DFT results

* hydroxylated m-HfO2(-111) slab with 2.3 singly coordinated and 2.3 bridge-bonded OH groups per nm² of surface, surface O atom (bonded to Hf, and to Hf of the adsorbate; 0.1 Å above the adsorbate-free surface's top heavy atom) beside the adsorbed product of the step O-H* + O-Hf(OH)3* → (O)2Hf(OH)2* + H2O (earlier: HfCl4 binds at O-H and loses Cl as HCl, then H2O replaces the grafted group's Cl with OH, releasing HCl (three times)), coverage 0.76 per nm²: r2SCAN on r2SCAN+rVV10 geometries (remark: the product may have lower forms) O Bader charge (ground state) -1.24 e, O Bader charge (core-hole state, incl. hole charge) -0.73 e
* α-cristobalite SiO2(101) surface with 4.9 single silanol groups per nm², surface O atom (bonded to H and Si, and to Al of the adsorbate; level with the adsorbate-free surface's top heavy atom) beside intact adsorbed AlMe, coverage 0.61 per nm²: r2SCAN on r2SCAN+rVV10 geometries O Bader charge (ground state) -1.50 e, O Bader charge (core-hole state, incl. hole charge) -0.97 e
* alpha-aluminum oxide in R-3c, P_Al, charge -4, atom: O with 3 Al at 1.76 to 2.02 Å, 1 P at 1.81 Å and 1 O at 2.22 Å, 1.8 Å from the defect: r²SCAN net Bader charge on O in the ground state -1.65 e, Δq_Bader(O) relative to the pristine bulk 0.02 e